{"compound": "amorphous HfO₂ with 6.7 OH/nm²", "system": "reaction O-H* + HfCp(NMe2)3 → O-Hf(C5H5)(NMe2)2* + HNMe2 (HfCp(NMe2)3 = (cyclopentadienyl)tris(dimethylamido)hafnium) at a full inhibitor layer of butanethiol (bound by BuSH + OH* → C4H9S* + H2O; 3.3 per nm²), less one molecule per cell,, 1.19 nm² cell", "method": "HSE06-D3(BJ)//r²SCAN+rVV10", "remark": "not checked against measurements; one patch of a glass that a learned potential made; the separated products may be too high", "reaction energy (from the separated reactants to the separated products) [eV]": -1.53}
{"compound": "surface reaction CCCHCC_ads → CCHCC_ads + C_ads over Ru(10-11)", "method": "harmonic transition-state theory on RPBE//rev-vdW-DF2", "log10 of the forward rate constant in s⁻¹ (200 °C)": 3.4, "log10 of the forward rate constant in s⁻¹ (300 °C)": 5.1, "log10 of the forward rate constant in s⁻¹ (400 °C)": 6.3, "log10 of the backward rate constant in s⁻¹ (300 °C, per site at unit coverages)": -0.9}
{"compound": "interstitial O in amorphous In-Ga-Zn oxide (In:Ga:Zn = 3:1:2)", "system": "at a site where it rests at charge 0 as a peroxide ion, with O bonded to In at 2.12 Å, In at 2.20 Å, and O bonded to Zn at 2.03 Å, In at 2.19 Å, In at 2.27 Å", "method": "DFT-HSE06", "remark": "a learned potential made the glass; not checked against measurements, and a related check on crystals missed; a single hole may be bound too weakly; one site in one model", "effective correlation energy U [eV]": -0.16}
{"compound": "(101)-oriented α-cristobalite SiO₂ with a single-silanol surface concentration of 4.9 × 10¹⁴ cm⁻²", "system": "intact adsorbed ZrF4, coverage 0.61 per nm²", "method": "r²SCAN on r²SCAN+rVV10 geometries", "shift of the vacuum level by the adsorbate (relative to the adsorbate-free surface) [eV]": 0.52}
{"compound": "Ti(CH₃CH(CH₃)O)4 on the Al termination of Al₃Ti(110)", "method": "detailed balance with unit sticking on rev-vdW-DF2", "remark": "this method missed its lab check on binding energies", "log10 of the desorption rate constant in s⁻¹ (200 °C)": -10.1, "log10 of the desorption rate constant in s⁻¹ (300 °C)": -4.3, "log10 of the desorption rate constant in s⁻¹ (400 °C)": -0.2}
{"compound": "the reactant complex of the gas-phase reaction Ru(C2H5)Cp(CO) + Si(OOH)(OSiH3)3 → RuH(OOSi(OSiH3)3)(C2H5)Cp(CO)", "system": "singlet; second reactant: a molecular model of a hydroperoxide; surface modeled: silica", "method": "PW6B95-D3(BJ)//ωB97X-D3(BJ)", "remark": "not checked against measurements", "enthalpy at 298 K relative to the separated reactants [kJ/mol]": -49.1}
{"compound": "TlCu4Se3", "space_group": "P4/mmm", "system": "r2SCAN structure", "method": "r²SCAN + Boltzmann transport with a constant relaxation time", "remark": "this method missed its lab check on Hall coefficients for a constant mean free path; the mean Hall coefficient's sign depends on the scattering that is assumed; so anisotropic that a polycrystal's value can lie far from the mean", "ordinary weak-field Hall coefficient at 295 K (negative if electron-like) (field along a) [×10⁻¹⁰ m³/C]": -4.25, "ordinary weak-field Hall coefficient at 295 K (negative if electron-like) (field along c) [×10⁻¹⁰ m³/C]": 3.21, "ordinary weak-field Hall coefficient at 295 K (negative if electron-like) (averaged over directions) [×10⁻¹⁰ m³/C]": -1.76}
{"compound": "gas-phase dissociation GaCl2(NMe3) → GaCl2 + NMe3", "method": "ωB97M-V//ωB97X-D3(BJ)", "remark": "not checked against measurements", "bond dissociation energy at 0 K [eV]": 1.21}